According to HSE, a Si dangling bond (backed by two Si and one Ge, a model of the Pb1 centre) with added F near the interface of SiO2 on biaxially strained Si0.75Ge0.25(001) (in-plane lattice constant of Si) (d_int = 1.0 Å (in Si0.75Ge0.25, from interface #1)) (remark: one site in one model; the site was built around H, so may be tight; a lower structure may be missing; not checked against measurements) has a binding energy (positive if bound) relative to interstitial F 8.4 Å into the Si0.75Ge0.25 (Fermi level at the VBM of Si0.75Ge0.25) of 2.34 eV, a binding energy (positive if bound) relative to interstitial F 8.4 Å into the Si0.75Ge0.25 (Fermi level at mid-gap of Si0.75Ge0.25) of 2.79 eV and a binding energy (positive if bound) relative to interstitial F 8.4 Å into the Si0.75Ge0.25 (Fermi level at the CBM of Si0.75Ge0.25) of 2.43 eV.